Calculated properties

formula & space group & case & theory & remark & E$_{f}$ [eV per atom] \\
\hline
WNbTi₂Zr₂N₆ & No. 156 & superlattice with a 2 + 2 repeat & PET-MAD-S 1.6 (machine-learned potential) & - & -1.46 \\
2H-AuAlO2 & P63/mmc & - & SevenNet-0 (machine-learned potential) & - & -1.91 \\
Ba$_{2}$NbTiO$_{6}$ & P4/mmm & - & PBEsol & - & -3.11 \\
ordered Sn$_{0.25}$Ge$_{0.75}$Se & Cm & - & PET-OMat-S (machine-learned potential) & - & -0.28 \\
ordered Hg$_{0.5}$Zn$_{0.5}$S$_{0.5}$Se$_{0.5}$ & P3m1 & - & PET-OMAD-S (machine-learned potential) & - & -0.44 \\
ZrSnSe2S2 & Cmm2 & 2 + 2 superlattice & PBEsol & - & -0.78 \\
MoSTe & R3m & - & PBE+D3(BJ) & - & -0.59 \\
PdAuCu$_{2}$Sn$_{4}$ & P2/m & (1,1) superlattice & PET-MAD-S 1.6 (machine-learned potential) & - & -0.12 \\
AgAuCuIn & Pmm2 & 2 + 2 superlattice & r2SCAN & - & -0.01 \\
SrSe$_{2}$ & I4/mmm & - & optB88-vdW & doubtful: it includes the strain energy of another functional's geometry & -1.33 \\
ZrHfTiPdSi$_{4}$ & Pm & (1,1) superlattice & LDA & doubtful: it includes the strain energy of another functional's geometry & -0.69 \\
Mn$_{3}$Fe$_{3}$Sn$_{2}$ & P$\bar{6}$m2 & - & LDA & doubtful: it includes the strain energy of another functional's geometry & 0.16 \\
Hg$_{2}$PbGeO$_{6}$ & R$\bar{3}$ & (1,1) superlattice & MACE-MPA-0 (machine-learned potential) & - & -0.92 \\
CoNiCu & P3m1 & - & LDA & doubtful: it includes the strain energy of another functional's geometry & 0.06 \\
HfSn$_{3}$S$_{8}$ & R$\bar{3}$m & - & r2SCAN & - & -0.78 \\
Fe$_{2}$CuPtNi$_{4}$ & P2/m & (2,2) superlattice & SevenNet-0 (machine-learned potential) & - & 0.00 \\
NbMoSe$_{4}$ & P$\bar{6}$m2 & - & r2SCAN & doubtful: it includes the strain energy of another functional's geometry & -0.84 \\
TiPd$_{2}$NiSi$_{4}$ & Pm & - & PBE & - & -0.44 \\
In4AsPSb2 & P-42m & 1 + 1 superlattice & PET-MAD-S 1.6 (machine-learned potential) & - & -0.27 \\
TiVSiGe & Pmmm & (2,2) superlattice & PBEsol & - & -0.42 \\
ordered Al$_{0.5}$In$_{0.5}$BSb$_{2}$ & P$\bar{4}$m2 & (1,1) superlattice & PBEsol & - & 0.36 \\
In2AlGaO6 & P-6m2 & 1 + 1 superlattice & PBEsol & - & -2.10 \\
FeMoCo$_{3}$Pt$_{3}$ & Pmm2 & (2,2) superlattice & SevenNet-l3i5 (machine-learned potential) & - & -0.15 \\
Li$_{2}$BiSbS$_{4}$ & P4/mmm & (1,1) superlattice & MACE-MPA-0 (machine-learned potential) & - & -0.65 \\
CrFeTe$_{2}$ & Pmma & (1,1) superlattice & r2SCAN & not the ground state; doubtful: it includes the strain energy of another functional's geometry & 0.00 \\
ordered Mg$_{0.5}$Zn$_{0.5}$SnSe$_{2}$ & Pm & (1,1) superlattice & PBEsol & - & -0.56 \\
Fe2CoRhN & P4/mmm & 1 + 1 superlattice & PBEsol & doubtful: it includes the strain energy of another functional's geometry & -0.03 \\
ordered Al$_{0.5}$In$_{0.5}$BN$_{2}$ & P3m1 & (1,1) superlattice & MACE-MPA-0 (machine-learned potential) & - & -0.40 \\
ordered Mg$_{0.5}$Cd$_{0.5}$O & Cm & - & PBE & - & -1.81 \\
CsSc2CAs & P4mm & - & PBE & doubtful: it includes the strain energy of another functional's geometry & -0.47 \\
Li2SrTaNbO7 & I4mm & 1 + 1 superlattice & PBEsol & - & -2.84 \\
PtPdSi$_{2}$ & Pmc2$_{1}$ & - & optB88-vdW & - & -0.48 \\